Rb2CuAuCl2Br4 (I4/mmm, no. 139), under an applied pressure of 1.5 GPa; HSE (remark: doubtful: two programs disagree under PBEsol); minimum first-shell distance around Au: 2.456 Å; maximum distance from Au to its first-shell neighbors: 2.456 Å
ZrNiGe (zirconium nickel germanide) (P4/nmm, no. 129), under an applied pressure of 15 GPa; r²SCAN; change in cell volume: -7.797 %
NaLi2AgI4 (sodium lithium silver iodide) (Aem2, no. 39); r²SCAN; volume: 36.1 Å³ per atom
Ca3Hf2S7 (calcium hafnium sulfide) (I4/mmm, no. 139); r²SCAN; volume: 24.0 Å³ per atom
NbWCr4 intermetallic (Pmma, no. 51); r²SCAN (remark: doubtful: it includes the strain energy of another functional's geometry); enthalpy of formation: 0.22 eV per atom
MoRu4Al3 intermetallic (Cmmm, no. 65), Cmmm-ordered, unlike-pair fraction 42%; SCAN+rVV10 (remark: doubtful: it includes the strain energy of another functional's geometry); enthalpy of formation: -0.74 eV per atom
BiTlF6 (bismuth thallium fluoride) (Fm-3m, no. 225); r²SCAN; volume: 21.6 Å³ per atom
PtIn3 intermetallic (I4/mmm, no. 139); HSE12 (remark: doubtful: the cell is unstable against strain in DFT); elastic tensor component C11: 87.80 GPa; elastic tensor component C12: 92.28 GPa; elastic tensor component C13: 64.95 GPa; elastic tensor component C33: 120.5 GPa; elastic tensor component C44: -30.02 GPa
La2Ru3CoPb4 (P-4m2); GGA-PBEsol; calculated electronic band gap: 0.00 eV
delafossite AgAlO2 (R-3m, no. 166), +1.5% uniaxial deformation along [11-20]; HLE16; 50th-percentile optical transition energy: 6.660 eV
SiBr4 (I-43m), at 2 GPa; PBEsol+D3(BJ); electron effective mass m*: 1.12 mₑ
Y4SiPTe2 (Imma, no. 74); GGA-PBEsol; volume: 25.7 Å³ per atom
W2Si (tungsten silicide) (P-31m, no. 162); HSE; DOS within ~0.2 eV of E_F: 0.287 states/eV per atom
Lu3O (lutetium oxide) (P63/mcm, no. 193), under biaxial strain of -1.6% in the (10-10) plane; PET-OMat-S (machine-learned potential); strain energy per atom: 4.554 meV/atom; average in-plane stress (tensile positive): -2.184 GPa
ZrNi2In5 intermetallic (I4/mmm, no. 139); AM05; DOS within ~0.2 eV of E_F: 0.374 states/eV per atom
AlRhH6 (R-3m); HSE; calculated electronic band gap: 0.00 eV
Ca2Ag5Al2 intermetallic (P4/mmm, no. 123); HSE (remark: doubtful); DOS within ~0.2 eV of E_F: 0.338 states/eV per atom
BeCu3O4 (beryllium copper oxide) (P-43m, no. 215); GGA-PBEsol (remark: doubtful: the cell is unstable against strain in DFT); longitudinal sound speed in the polycrystalline material: 6.223 km/s; isotropic aggregate V_S: 2.486 km/s; θ_D^el: 392.1 K
Mg8TiSi3S16 (Pm); GGA-PBEsol; volume: 19.9 Å³ per atom
Ba2Ag2O2Se (Immm, no. 71); OFR2; volume: 21.1 Å³ per atom
CCl3F3Ge (C2/m, no. 12), with the lattice vectors of CCl3F3Si; r2SCAN+D3(BJ) (remark: doubtful); electron effective mass m*: 2.22 mₑ
U4ReOsAl6 (P-3m1), +4.5% uniaxial strain along [0001], other dimensions held; MS-B86bl; DOS within ~0.4 eV of E_F: 1.464 states/eV per atom; spin polarization P close to the Fermi level: 54.32 %; highest spin magnetic moment among all atomic sites: 2.193 μ_B
K2SnSeTe (P21/m, no. 11); r²SCAN; 50th-percentile optical transition energy: 3.521 eV
TiCo2PtSi4 (titanium cobalt platinum silicide) (Pm, no. 6); r²SCAN; enthalpy of formation: -0.37 eV per atom